a free-standing (100) film of 6 cation layers cut from polar orthorhombic (Pca21) Hf0.5Zr0.5O2 (polar axis c, Hf and Zr in alternate planes, with 2 × (O replaced by NH) on each face per 26 Å² cell) was studied in HSE06 on r2SCAN+rVV10 geometries (remark: not checked against measurements; sensitive to the arrangement of H; the k-mesh can miss a band edge), where its EA (bulk band edge, positive polar face) equals 0.84 eV and its bulk-based EA of the negatively polarized surface equals 1.02 eV. Within r2SCAN+rVV10//rev-vdW-DF2, the elementary step *ScI3 + *Al → *ScI2 + *AlI on the Al–Sc-terminated (111) surface of Al3Sc (remark: the same calculation in rev-vdW-DF2 missed its lab check) is found to have an E_TS − E_IS, with the reactants adsorbed separately as the initial state of 0.88 eV. An O atom (bonded to 3 In and 1 Zn; 3.58 Å from the defect) at an O vacancy (charge 0; the missing O was bonded to 2 In and 1 Ga; nearest metals In at 1.7 Å, In at 1.8 Å, Ga at 2.2 Å, In at 3.6 Å and Zn at 3.8 Å) in amorphous In-Ga-Zn-O (In:Ga:Zn = 10:1:1) was studied in HSE06 on r2SCAN geometries (remark: such values missed their lab check; a learned potential made the glass; it may ionize in a larger cell), where its ¹⁷O quadrupolar coupling constant C_Q equals 3.99 MHz. Within RPBE + defect scattering theory, a Pt antisite on the Si site in PtSi [Pnma] (remark: not checked against measurements; the crystal distorts easily, so it may depend on the cell) is found to have a direction-averaged residual resistivity per atomic percent in the dilute limit of 19.0 μΩ cm per at.%. Within r2SCAN meta-GGA, the bcc W(110) / about 10 Å of melt-quenched TaN / bcc W(110) junction (the lowest in energy of 3 small samples, listed from the bottom up, close-packed rows parallel) (remark: a learned potential made the glass) is found to have a mean Bader charge of the interlayer's N atoms of -1.69 e and a mean Bader charge of the interlayer's Ta atoms of 1.56 e. LuNi2Si2 [I4/mmm] (averaged over orientations, single crystal with fully diffuse surfaces) was studied in PBEsol + a Boltzmann size-effect model (remark: not checked against measurements; its bulk resistivity comes from a calculation that missed its lab check), where its 295 K resistivity of a square nanowire, 5 nm × 5 nm cross-section equals 37.3 micro-ohm cm, its 295 K resistivity of a square nanowire, 10 nm × 10 nm cross-section equals 27.0 micro-ohm cm, its 295 K resistivity of a square nanowire, 20 nm × 20 nm cross-section equals 21.8 micro-ohm cm and its 295 K resistivity of a square nanowire, 50 nm × 50 nm cross-section equals 18.7 micro-ohm cm. the gas-phase dissociative ionization e⁻ + SiMeF → SiMe⁺ + F + 2 e⁻ was studied in PBE0-D3(BJ)//ωB97X-D3(BJ) (remark: not checked against measurements), where its E_th (thermochemical, 0 K) equals 13.20 eV. Within r2SCAN meta-GGA, an In atom (with a share of the trapped electrons; neighbours O at 2.14, 2.18, 2.30 and 2.32 Å; nearest metal Ga at 2.61 Å; 1.52 Å from the defect) at an O vacancy holding one H (charge -1; as H on metal; the missing O was bonded to 1 In, 1 Ga and 1 Zn; nearest metals In at 1.5 Å, Ga at 1.6 Å, Ga at 2.6 Å, Ga at 3.5 Å and Ga at 3.6 Å) in InGaZnO4 with an amorphous structure (remark: such values missed their lab check, which had only other elements; a learned potential made the glass; the structure isn't a minimum in HSE06; metals trap two of the electrons, and in HSE06 such forms are almost never as stable as charge +1) is found to have a QCC C_Q for In-115 of -272 MHz and an asymmetry η_Q of the quadrupole coupling tensor of 0.55. gaseous SnCl2Br2 (name: dibromodichlorotin) was studied in ωB97M-V without VV10//ωB97X-D3(BJ) (remark: not checked against measurements), where its isotropic static electronic polarizability equals 16.2 Å3. The (30-34) surface of Ru [P63/mmc] (unreconstructed, terrace ending in a close pair of planes, vicinal to (10-11), lowest-energy edge termination in PBEsol, whose least coordinated atom is Ru with 7 neighbours) was studied in r2SCAN+rVV10 on rescaled PBEsol geometries (remark: not checked against measurements), where its work function equals 4.88 eV. Experimentally, Ru (hcp, P63/mmc) has a work function of 4.71 eV (298 K). Within optB88-vdW//r2SCAN+rVV10, the reaction Ru(dmbd)(CO)2* + H2 → Ru(dmbd)(CO)(H2)* + CO on β-Si3N4(0001) with 6.0 OH and 6.0 NH per nm², carrying the product of Ru(dmbd)(CO)3 → Ru(dmbd)(CO)2* + CO (1.50 nm² cell) (remark: not checked against measurements; the adsorbed and transition states count from slightly different forms of the surface; the reference surface relaxed to a lower form; the slab has a lower form) is found to have an activation energy E_a referenced to the adsorbed state of 1.70 eV. Within r2SCAN+rVV10, P42/nmc-phase Hf0.5Zr0.5O2 whose cation sites are 6.25% Gd and whose O sites are 1.56% vacant, the vacancies compensating the dopant (clamped to the polar phase's (111) plane at +3% biaxial strain, in its own lowest orientation, one quasi-random Hf15Zr15Gd2O63 cell) (remark: this method missed its lab check; the tetragonal cell is distorted, and is tetragonal only on average) is found to have an ε_r^S (static, mean) of 31.3, a static ε^S_33 in the film frame, fourfold axis at ~55° to the film normal of 23.6, an ε_min^S (static, smallest principal value) of 22.1, a median principal value of the static relative permittivity tensor, constant strain of 27.2 and a maximum principal value of the clamped static dielectric tensor (constant strain) of 44.6. the gas-phase reaction Al(CH3)3 + cyclo[OSiH2OSiH2] → Al(OSiH2OSiH2CH3)(CH3)2 (second reactant: a molecular model of a siloxane ring of two Si; surface modeled: silica) was studied in ωB97X-D3(BJ), where its length of the first reactant's aluminum–carbon bond undergoing reaction equals 1.96 Å, its Mayer bond order of the first reactant's reacting aluminum–carbon bond equals 1.05, its Hirshfeld charge of Al in the first reactant equals 0.59 e, its internuclear distance of the reacting Si–O bond in the second reactant equals 1.68 Å, its Mayer's bond order for the reacting silicon-oxygen bond in the second-listed reactant equals 1.06 and its Hirshfeld partial charge on Si at the reaction site of the second reactant equals 0.5 e. P21/c-phase HfO2 with 6.25% of the cation sites taken by V and 3.12% of the anion sites taken by N (stress-free, one quasi-random Hf30V2O62N2 cell) was studied in r2SCAN+rVV10, where its effective coordination number of nitrogen equals 1.0 and its average bond length of N equals 1.618 Å. a single tungsten solute atom on a substitutional site 5.2 Å below the (111) surface of molybdenum was studied in rev-vdW-DF2 (remark: this method missed its lab check on pure metals), where its substitutional energy of W at the Mo site (μ_W and μ_Mo from the pure solids) equals 0.02 eV. the gas-phase dissociative ionization e⁻ + WOF4(NHMe2) → WOF4⁺ + HNMe2 + 2 e⁻ was studied in B2GP-PLYP-D3(BJ)//ωB97X-D3(BJ) (remark: not checked against measurements), where its E_th (thermochemical, 0 K) equals 14.40 eV.